Calculated properties

Within DFT-LDA, the PbSbO2I (100) surface (Cmcm) (film 5.7 angstroms in thickness) is found to have an IP of 6.4 eV.
Within DFT (PBEsol), the V5Mo3 (110) surface (P4/mmm) (film 6.4 angstroms in thickness) is found to have a calculated electronic band gap of 0.0 eV.
Within r2SCAN meta-GGA, the TiAu2Al (110) surface (Fm-3m) (film 11.3 angstroms in thickness) is found to have a DOS within ~0.2 eV of E_F of 0.709 states/eV per atom.
Ba3Pd2Zn4 (C2/m) was studied in r2SCAN meta-GGA, where its E_form equals -0.4 eV atom⁻¹.
Bromine on the selenium site (Br_Se) (next to 2 Ag, 3 Ca and 1 Y) in Ca2YAgSe4 (P2/m) (sublattice concentration 1/16) was studied in r²SCAN+rVV10 (remark: doubtful: the moment doesn't fit the electron count, so bands are partly filled on this k-mesh), where its net spin magnetic moment per cell equals 0.535 μB and its largest local spin magnetic moment μ_spin equals 0.053 μB.
Within r²SCAN+D3(BJ)-ATM, selenium on the sulfur site (Se_S) (site 1 of 2) in Zr3S2Te4 (P3m1) (Se doping level: 12.5%) (remark: doubtful: the k-mesh, or the interpolation on it, may be too coarse) is found to have a DOS within ~0.4 eV of E_F of 0.191 states/eV per atom.
Within DFT (PBEsol), platinum on the nickel site (Pt_Ni) in nickel chromite (I4_1/amd) (sublattice concentration 1/4) is found to have an average nearest-neighbor distance at the 4-coordinate dopant site of 2.092 Å.
Within r²SCAN+SOC, a neutral vacancy on the barium sublattice (V_Ba) in BaMg11Zn (C2/m) (52-atom supercell, referenced to the pure elements) (remark: doubtful: it includes the strain energy of another functional's geometry) is found to have an energy of formation of 2.8 eV.